* MoSnS$_{3}$Te (P3m1, #156), at 4 GPa: r2SCAN+D3(BJ) (remark: doubtful) lattice constant a 3.281 Å, length of lattice vector c 13.12 Å
* RuScSr$_{2}$O$_{6}$ (Fm$\bar{3}$m, #225): DFT-PBEsol (remark: not the ground state) bulk elastic modulus 163 GPa